DFT results

ordered Hf0.5Zr0.5PdCuAl in P-4m2
functional: r2SCAN
field gradient Vzz (Cu): 0.38 ×10²¹ V/m²
field gradient's asymmetry (Cu): 0.89
quadrupole coupling size (Cu): 2.05 MHz
highest NQR line (Cu): 1.15 MHz